First-principles data

Q: What does r2SCAN ΔSCF give for an In atom (with a share of the trapped electrons; neighbours O at 2.14, 2.23, 2.24, 2.38 and 2.63 Å; nearest metal In at 2.80 Å; 5.23 Å from the defect) at an O vacancy holding one H (charge -1; as H on metal; the missing O was bonded to 2 In and 2 Ga; nearest metals Ga at 1.8 Å, Ga at 2.3 Å, In at 2.5 Å, Zn at 3.4 Å and In at 3.5 Å) in a-InGaZnO4 model prepared by cooling at 270 K/ps (remark: not checked against measurements; a learned potential made the glass; the structure isn't a minimum in HSE06; it may ionize in a larger cell; metals trap two of the electrons, and in HSE06 such forms are almost never as stable as charge +1; includes a lasting rearrangement of the glass; without the cell's charged background, about 0.2 eV higher per unit of positive charge)?
A: The core-electron binding energy shift ΔCEBE of In 3d from the In mean in the defect-free film is -0.13 eV.